Simulation summary

Cu₈Ti₃ (C2/m, no. 12) was studied in EAM (force field), where its shear modulus (Hill average) equals 31.21 GPa, its Young's modulus (Hill average) equals 83.63 GPa, its Poisson's ratio (Hill average) equals 0.340, its longitudinal speed of sound in a polycrystal equals 4.220 km/s, its transverse speed of sound in a polycrystal equals 2.079 km/s and its elastic Debye temperature equals 290.9 K.
Within CHGNet 0.3.0 (machine-learned potential), B2 PdCu (Pm-3m, no. 221) is found to have a shear modulus (Hill average) of 22.40 GPa, a Young's modulus (Hill average) of 64.17 GPa, an elastic constant C11 of 163.9 GPa, an elastic constant C12 of 154.8 GPa, an elastic constant C44 of 54.71 GPa and a Poisson's ratio (Hill average) of 0.432.
Ag₂SnTe₃ (Cmc2₁, no. 36) was studied in PET-MAD-S 1.6 (machine-learned potential), where its shear modulus (Hill average) equals 11.58 GPa, its Young's modulus (Hill average) equals 31.79 GPa, its Poisson's ratio (Hill average) equals 0.373, its longitudinal speed of sound in a polycrystal equals 3.113 km/s, its transverse speed of sound in a polycrystal equals 1.402 km/s and its elastic Debye temperature equals 145.8 K.
Within PET-OMat-S (machine-learned potential), Zr₄RuPd (P4/mmm, no. 123) is found to have a shear modulus (Hill average) of 47.82 GPa, a Young's modulus (Hill average) of 127.2 GPa, an elastic constant C11 of 215.0 GPa, an elastic constant C12 of 82.59 GPa, an elastic constant C13 of 98.22 GPa and an elastic constant C33 of 145.0 GPa.
Within PET-OMat-S (machine-learned potential), MnCo2Pt4Ni (P2/m) is found to have a shear modulus (Hill average) of 107.9 GPa, a Young's modulus (Hill average) of 251.6 GPa, a Poisson's ratio (Hill average) of 0.167, a longitudinal speed of sound in a polycrystal of 4.119 km/s, a transverse speed of sound in a polycrystal of 2.605 km/s and an elastic Debye temperature of 360.9 K.
SrBi₂TiO₆ (R3, no. 146) was studied in MACE-MPA-0 (machine-learned potential), where its shear modulus (Hill average) equals 22.08 GPa, its Young's modulus (Hill average) equals 60.18 GPa, its elastic constant C11 equals 142.2 GPa, its elastic constant C12 equals 109.8 GPa, its elastic constant C13 equals 31.63 GPa and its elastic constant C33 equals 87.06 GPa.
Within MACE-MPA-0 (machine-learned potential), Co2AuAl4 (Imm2) (remark: doubtful: it relaxed to a cell whose proportions differ from the given one's by over 8%) is found to have a shear modulus (Hill average) of 29.03 GPa, a Young's modulus (Hill average) of 80.67 GPa, a Poisson's ratio (Hill average) of 0.389, a longitudinal speed of sound in a polycrystal of 4.697 km/s, a transverse speed of sound in a polycrystal of 1.999 km/s and an elastic Debye temperature of 280.4 K.
Li₂YScTe₄ (P2/m, no. 10) was studied in SevenNet-0 (machine-learned potential), where its shear modulus (Hill average) equals 16.40 GPa, its Young's modulus (Hill average) equals 42.54 GPa, its Poisson's ratio (Hill average) equals 0.297, its longitudinal speed of sound in a polycrystal equals 3.385 km/s, its transverse speed of sound in a polycrystal equals 1.819 km/s and its elastic Debye temperature equals 200.2 K.